Crystal  Symmetry  System  Theory  E<sub>vac</sub> − E<sub>VBM</sub> [eV]
GaAgTeSe (101)  I2<sub>1</sub>2<sub>1</sub>2<sub>1</sub>  Te-terminated, with Ga beneath, from the bulk band edges  r²SCAN+rVV10  5.4
Li2CuW2O8  P-1  (101) surface, ending in O over Li, from the bulk band edges  HSE06  8.3
ordered Ga<sub>0.75</sub>Al<sub>0.25</sub>Sb (210)  P-43m  terminated by half a plane of Sb, with 2 Ga beneath, from the bulk band edges  r²SCAN+rVV10  4.6
silver indium pyrophosphate (001)  P2<sub>1</sub>/c  terminated by half a plane of O, with half a plane of O, P, P, O, O, half a plane of O, half a plane of O, O, Ag, 2 In, Ag, O, 2 O, 2 O, O, O, P, P, P, P, O, O, 2 O, 2 O and O beneath, from the bulk band edges  r2SCAN  10.1
CoY<sub>2</sub>F<sub>8</sub> (11-1)  C2/m  F-terminated, with YF, F and F beneath, from the bulk band edges  HSE06  7.3
BeZn<sub>2</sub>O<sub>3</sub> (110)  Imm2  terminated by half a plane of O, with Zn beneath, from the bulk band edges  HSE06  6.6
Ti<sub>7</sub>HfBa<sub>8</sub>O<sub>24</sub> (100)  I4mm  Ba<sub>8</sub>O<sub>8</sub>-terminated, with HfTi<sub>7</sub>O<sub>16</sub> beneath, from the bulk band edges  r2SCAN  3.1
IrSc<sub>2</sub>O<sub>6</sub> (001)  P4<sub>2</sub>/mnm  Sc-terminated, with 2 O beneath, from the bulk band edges  HSE06  5.0